DFT results

Q: What does r2SCAN meta-GGA give for IrOsP2Ru in No. 156?
A: The mass per unit volume is 12.96 g/cc, the E_coh is 6.08 eV/atom and the DOS at the Fermi level is 0.237 per eV per atom.

Q: What does r2SCAN+rVV10 give for CaCl6Cs2Mg in No. 123?
A: The E_form is -2.51 eV/atom.

Q: What does r2SCAN+rVV10 give for the (100) surface of CdSb2O4 in P21/m?
A: The electron affinity E_ea calculated with a semilocal XC functional is 2.41 eV and the semilocal ionization energy is 5.08 eV.

Task: estimate the r2SCAN+rVV10 result for the (0001) surface of CsPb2Pd3 in No. 164.
Answer: workfunction 1.53 eV

Q: What does r2SCAN+rVV10 give for the (0001) surface of Li3Sb2Y in No. 164?
A: The VBM depth below vacuum is 3.18 eV.

Task: estimate the r2SCAN meta-GGA result for PPbPt4 in No. 129.
Answer: theoretical E_gap 0.00 eV

Q: What does RPBE give for the (1 1 0) surface of PPtSr in No. 198 (remark: on (110), nearest to P)?
A: The dissociation barrier of adsorbed N2 (RPBE) is 2.96 eV, the E_TS for N2 dissociation in RPBE is 2.82 eV and the E_ads(dissociated N2, adjacent fragments, RPBE) is 0.84 eV.

Task: estimate the PBEsol result for Si: the Si(001) surface with 2 O and 4 H added, and 2 Si removed, structure ef62c2.
Answer: energy relative to the initial configuration -5.37 eV

Q: What does r2SCAN+rVV10 give for Sr2CuSi in P63/mmc?
A: The cell volume per atom is 31.2 Å³ per atom.

Task: estimate the DFT (PBE) result for NaBaPt in F-43m.
Answer: cell volume per atom 33.0 Å³ per atom

Task: estimate the r2SCAN meta-GGA result for Gd2CBr in R-3m.
Answer: average surface energy of the equilibrium crystal shape 0.66 J m⁻², area fraction of the dominant facet family in the Wulff shape 46 %, flatness of the Wulff polyhedron 2.33, elongation ratio of the Wulff shape 1 and formation energy of a 5 nm nanoparticle -0.976 eV/atom

Q: What does r2SCAN+U, scaled to measurement give for barium zinc orthosilicate in No. 173?
A: The r²SCAN+U emission energy E_em of Mn²⁺ is 2.34 eV.